First-principles data

α-cristobalite SiO2(101) with 4.9 single silanols per nm², band of the rock of CH3 bonded to Si (mixed with the antisymmetric Si-C stretch of CH3 bonded to Si; the 2nd highest in wavenumber of 3 such; 2 modes per cell) at the reacting site before the step O-SiMe3* + InMe3 → O-InMe2* + SiMe4 (earlier: SiMe3(NMe2) binds at O-H and loses NMe2 as HNMe2), 1.6 nm² cell; r2SCAN+rVV10 (remark: such values missed their lab check in r2SCAN+rVV10); lower end of the band's harmonic frequency range: 758 cm-1; highest harmonic frequency in the band: 767 cm-1